Simulation summary

PBE gives Ti2CO6 (C222) (remark: without LO-TO splitting) a maximum zone-center phonon frequency (no LO-TO splitting) of 1109 cm^-1.
PBEsol predicts that NNaSn (P6_3mc, #186) (remark: without LO-TO splitting) has a maximum zone-center phonon frequency (no LO-TO splitting) of 522 cm^-1.